Crystal & Space group & Method & Elastic stiffness constant C$_{44}$ [GPa] & Elastic stiffness constant C$_{55}$ [GPa] & Elastic stiffness constant C$_{66}$ [GPa] & Elastic stiffness constant C$_{15}$ [GPa] & Elastic stiffness constant C$_{25}$ [GPa] & Elastic stiffness constant C$_{35}$ [GPa] \\
\hline
BaAs$_2$O$_6$ & C2/c & r2SCAN & 25.7 & 41.0 & 37.4 & -10.4 & -10.2 & -24.8 \\